{"compound": "amorphous In-Ga-Zn-O (In:Ga:Zn = 5:1:3)", "system": "In atom (bonded to 5 O at 2.04 to 2.29 Å), pristine, quenched model 5", "method": "LAK on r²SCAN geometries", "remark": "such values missed their lab check, which had only other elements; a learned potential made the glass", "quadrupole coupling C_Q of ¹¹⁵In [MHz]": -252}
{"compound": "an adlayer of dmap on Al-terminated Ni2Al3(10-11)", "system": "1.93 nm² cell, dmap: 1-dimethylamino-2-propoxide", "method": "rev-vdW-DF2", "remark": "not checked against measurements", "mean formation energy per adsorbate (0.5 per nm², against CH4(g), H2O(g), NH3(g) and H2(g)) [eV]": 1.90, "mean formation energy per adsorbate (1.0 per nm², against CH4(g), H2O(g), NH3(g) and H2(g)) [eV]": 1.96, "mean formation energy per adsorbate (1.6 per nm², against CH4(g), H2O(g), NH3(g) and H2(g)) [eV]": 2.00, "mean formation energy per adsorbate (2.1 per nm², against CH4(g), H2O(g), NH3(g) and H2(g)) [eV]": 2.02, "mean formation energy per adsorbate (2.6 per nm², against CH4(g), H2O(g), NH3(g) and H2(g)) [eV]": 2.32, "mean formation energy per adsorbate (4.1 per nm², against CH4(g), H2O(g), NH3(g) and H2(g)) [eV]": 2.87}
{"compound": "amorphous In-Zn oxide (In:Zn = 1:3)", "system": "In atom (neighbours O at 2.07, 2.09, 2.09, 2.13 and 2.27 Å; nearest metal Zn at 3.03 Å; 2.8 Å from the defect) at interstitial H (charge +1; as a hydroxyl; nearest metals Zn at 2.4 Å, Zn at 2.5 Å, Zn at 2.7 Å, In at 2.8 Å and Zn at 3.0 Å)", "method": "HSE06 ΔSCF on r²SCAN geometries", "remark": "not checked against measurements; a learned potential made the glass; without the cell's charged background, about 0.2 eV higher per unit of positive charge", "core-level In 3d binding-energy shift (relative to its element's mean in the defect-free film) [eV]": 0.26}
{"compound": "interstitial H near the interface of orthorhombic Hf0.5Zr0.5O2(100) on amorphous SiO2", "system": "6.2 Å into the orthorhombic Hf0.5Zr0.5O2 from interface 2, bonded to 1 O at charge +1, bonded to 1 Hf + 1 Zr at charge -1", "method": "DFT-HSE06", "remark": "one site in one model; the H stays a proton, with its electrons on the stack's own atoms; this method missed its lab check", "isotropic Zr-91 hyperfine coupling of the atom with the most spin (charge state 0) [MHz]": 43.0}
{"compound": "zinc-blende SiGe", "space_group": "F-43m", "system": "P on Ge's site next to a vacancy of Si, an ordered alloy, charge -1, C3v symmetry, local vibrational mode: the only one, 2-fold degenerate", "method": "DFT-r2SCAN", "remark": "the ground state's spin is unsure; another spin is lower in r2SCAN", "share of the mode's kinetic energy (on the defect's P)": 0.38, "share of the mode's kinetic energy (on a Si 2.30 Å from the defect's P)": 0.18, "share of the mode's kinetic energy (on a Si 2.31 Å from the defect's P, the higher in share of 2 such)": 0.18, "share of the mode's kinetic energy (on a Si 2.31 Å from the defect's P, the lower in share of 2 such)": 0.18}
{"compound": "C2SiTi3", "space_group": "P63/mmc", "system": "interstitial Be (Be_i) diffusion", "method": "DFT-r2SCAN", "Bader charge of Be (in the lowest state) [e]": 1.10, "magnetic moment of Be (in the lowest state) [μB]": 0, "relaxation volume (in the lowest state) [Å³]": 4.1, "shortest Be-Si distance (in the lowest state) [Å]": 2.12, "shortest Be-Ti distance (in the lowest state) [Å]": 2.64}
{"compound": "(0001) face of beta-Si3N4 bearing 6.0 fluorine atoms and 6.0 NH groups per square nanometer", "system": "etch step (*N)SiF3 + H2O(g) → *NH + SiF3(OH)(g) (H2O breaking the last Si-N back bond; once the site has reacted with 2 HF), 1.50 nm² surface cell", "method": "transition-state theory on r²SCAN+rVV10", "remark": "this method missed its lab check on barriers", "log10 of the rate of crossing the barrier in s⁻¹ (from the gas at 1 Torr, per free site, 25 °C)": -13.4, "log10 of the rate of crossing the barrier in s⁻¹ (from the gas at 1 Torr, per free site, 250 °C)": -6.9, "log10 of the rate of crossing the barrier in s⁻¹ (from the gas at 1 Torr, per free site, 600 °C)": -3.4, "log10 of the rate constant of crossing the barrier in s⁻¹ (from the adsorbed state, 25 °C)": -11.4, "log10 of the rate constant of crossing the barrier in s⁻¹ (from the adsorbed state, 250 °C)": -1.9, "log10 of the rate constant of crossing the barrier in s⁻¹ (from the adsorbed state, 600 °C)": 3.2}
{"compound": "BN", "space_group": "F-43m", "system": "Co substitutional on B (Co_B), charge 0, spin 1, about Cs symmetry, nucleus: B with 4 N at 1.53 to 1.58 Å, 2.6 Å from the atom with the most spin, mean of 2 alike", "method": "r²SCAN on HSE06 geometries", "remark": "the sign means little, as η is near 1", "quadrupole coupling eQVzz/h of ¹¹B [MHz]": 0.22}
{"compound": "amorphous In-Zn-O with In:Zn = 2:1", "system": "In atom (bonded to 5 O; 3.99 Å from the defect) at an O vacancy (charge +2; the missing O was bonded to 3 In and 1 Zn; nearest metals In at 2.3 Å, In at 2.5 Å, In at 2.6 Å, In at 2.8 Å and Zn at 2.9 Å)", "method": "DFT-r2SCAN", "remark": "not checked against measurements; a learned potential made the glass; includes a lasting rearrangement of the glass; without the cell's charged background, about 0.2 eV higher per unit of positive charge; with the core hole its sign may differ", "initial-state In 1s binding-energy shift (relative to its element's mean in the defect-free film) [eV]": 0.45, "initial-state In 1s binding-energy shift (relative to the same atom without the defect) [eV]": -0.04}
{"compound": "ligand-exchange pathway from WHF5 + SiH4 to WH2F4 + SiH3F in the gas phase", "method": "ωB97M-V//ωB97X-D3(BJ)", "remark": "not checked against measurements", "activation enthalpy at 298 K (from separated reactants, singlet path) [kJ/mol]": 23.8}
{"compound": "surface step Ir(hfac)* + H* → Ir* + Hhfac* on Ir(111)", "system": "Hhfac: hexafluoroacetylacetone (enol), hfac: hexafluoroacetylacetonate", "method": "harmonic transition-state theory on r²SCAN+rVV10//rev-vdW-DF2", "remark": "the same calculation in rev-vdW-DF2 missed its lab check on barriers; only an estimate, as no saddle converged", "log10 of the forward rate constant in s⁻¹ (200 °C, per site at unit coverages)": -1.4, "log10 of the forward rate constant in s⁻¹ (300 °C, per site at unit coverages)": 0.7, "log10 of the forward rate constant in s⁻¹ (400 °C, per site at unit coverages)": 2.1, "log10 of the backward rate constant in s⁻¹ (300 °C, per site at unit coverages)": 4.8}
{"compound": "amorphous In-Zn-O with In:Zn = 1:2", "system": "O atom (bonded to 4 Zn; 3.49 Å from the defect) at an O vacancy (charge 0; the missing O was bonded to 1 In and 3 Zn; nearest metals Zn at 1.7 Å, In at 2.4 Å, Zn at 2.4 Å, Zn at 2.7 Å and Zn at 3.0 Å)", "method": "LAK on r²SCAN geometries", "remark": "such values missed their lab check; a learned potential made the glass", "quadrupole coupling C_Q of ¹⁷O [MHz]": -2.73}